DFT results

crystal & theory & remark & theoretical gap without tail states [eV] \\
\hline
amorphous Ge37Ga15Se48 & hybrid DFT (HSE06) & a learned potential made the glass & 1.92 \\